PBEsol on HSE06 geometries predicts that a Fe–Al defect pair (Fe_i–Al_Si) in Si (charge +1, spin 2, about Cs symmetry, nucleus: Si with 4 Si at 2.34 to 2.36 Å, 4.81 Å from the atom with the most spin, mean of 2 alike) (remark: the isotropic part lacks core polarization) has an isotropic hyperfine constant a(²⁹Si) of -1.97 MHz and an axial spin-dipolar term b of the ²⁹Si A-tensor (A∥ = a_iso + 2b) of -1.24 MHz.